{"compound": "interstitial Cu atom in organosilicate glass (SiCOH) with CH3:Si = 1:1", "system": "charge state 0, averaged over the lowest-energy site in each cell", "method": "r²SCAN", "remark": "the glass is a bond-switching model", "Bader charge of Cu [e]": 0.64, "total magnetization [Bohr magnetons]": 1}